## AlGa$_{3}$O$_{6}$(010) surface (P$\bar{1}$)
DFT-r2SCAN results
IP: 7.2 eV

## orthorhombic Ba2SiO4 (Pnma), (001) surface
DFT-r2SCAN results
IP: 3.9 eV

## In$_{4}$Se$_{3}$(010) surface (Pnnm)
r2SCAN+rVV10 results
IP: 5.1 eV

## Pb$_{3}$GeO$_{5}$(101) surface (P2$_{1}$)
r2SCAN+rVV10 results
IP: 5.5 eV

## HgNa$_{2}$S$_{2}$(100) surface (P2$_{1}$/c)
r2SCAN+rVV10 results
IP: 4.3 eV

## In$_{6}$TeO$_{12}$(0001) surface (R$\bar{3}$)
r2SCAN+rVV10 results
IP: 7.2 eV

## ZnAg$_{2}$SiO$_{4}$(010) surface (Pc)
DFT-r2SCAN results
IP: 5.7 eV

## InAsTe$_{3}$(001) surface (P2$_{1}$/m)
DFT-r2SCAN results
IP: 5.3 eV

## CdHfO3 (R-3), (0001) surface
DFT-r2SCAN results
IP: 6.0 eV

## SnCaSr(100) surface (Pnma)
DFT-r2SCAN results
IP: 2.4 eV

## MoZnO$_{4}$(01$\bar{1}$) surface (P$\bar{1}$)
DFT-r2SCAN results
IP: 7.5 eV

## AlCd$_{2}$AgTe$_{4}$(102) surface (I$\bar{4}$2m)
r2SCAN+rVV10 results
IP: 5.5 eV

## AlAcO$_{3}$(211) surface (Pm$\bar{3}$m)
DFT-r2SCAN results
IP: 6.2 eV

## KPd2O3 (R-3m), (0001) surface
DFT-r2SCAN results
IP: 0.8 eV

## Ir$_{2}$S$_{3}$(100) surface (Pbcn)
r2SCAN+rVV10 results
IP: 5.2 eV

## orthorhombic Mo$_{3}$Al$_{2}$O$_{12}$(100) surface
DFT-r2SCAN results
IP: 8.5 eV

## Cu2TiTe3 (C2/m), (20-1) surface
r2SCAN+rVV10 results
IP: 4.8 eV

## yttrium gallium garnet (Ga$_{5}$Y$_{3}$O$_{12}$), (110) slab
DFT-r2SCAN results
IP: 6.0 eV

## LuInO3 (P63cm), (11-20) surface
r2SCAN+rVV10 results
IP: 6.0 eV

## SnBaGe$_{3}$O$_{9}$(11$\bar{2}$2) surface (P$\bar{6}$c2)
DFT-r2SCAN results
IP: 6.7 eV

## Al$_{2}$InP$_{3}$(110) surface (Cmc2$_{1}$)
DFT-r2SCAN results
IP: 5.8 eV

## In$_{4}$Cs$_{2}$O$_{7}$(0001) surface (P$\bar{3}$1m)
r2SCAN+rVV10 results
IP: 3.2 eV

## Sn$_{2}$ZnCaAs$_{4}$(100) surface (I$\bar{4}$)
r2SCAN+rVV10 results
IP: 4.9 eV

## Zn$_{3}$LiRbO$_{4}$(010) surface (Cm)
DFT-r2SCAN results
IP: 5.0 eV

## RhLiGeO$_{4}$(101) surface (Imma)
DFT-r2SCAN results
IP: 5.5 eV

## RbZnPO4 (P21), (100) surface
DFT-r2SCAN results
IP: 5.5 eV

## cubic CdF$_{2}$(111) surface
DFT-r2SCAN results
IP: 8.6 eV
measured: CdF2 (Fm-3m): ionisation energy = 11.7 eV (photoemission threshold, UPS)

## ZnAlSbSe (R3m), (11-20) surface
r2SCAN+rVV10 results
IP: 5.2 eV

## BeCdS$_{2}$(100) surface (Pna2$_{1}$)
DFT-PBEsol results
IP: 6.2 eV

## ZnBa$_{2}$Sb$_{2}$(010) surface (Ibam)
r2SCAN+rVV10 results
IP: 3.0 eV

## PaCsO$_{3}$(100) surface (Pm$\bar{3}$m)
DFT-r2SCAN results
IP: 4.2 eV

## BaS$_{2}$(10$\bar{1}$) surface (C2/c)
r2SCAN+rVV10 results
IP: 5.0 eV